Calculated properties

r²SCAN predicts that ZnGa4As4S [R3m, No. 160] has a mean atomic volume of 22.2 Å^3/atom. r²SCAN gives ZrCoIn [P-62m, No. 189] a mean atomic volume of 17.7 Å^3/atom. r2SCAN+rVV10 gives NaLiMgSiS4 [Pc, No. 7] a mean atomic volume of 21.4 Å^3/atom. r2SCAN+rVV10 predicts that Ag3CdIn4 [Amm2] has a mean atomic volume of 21.0 Å^3/atom.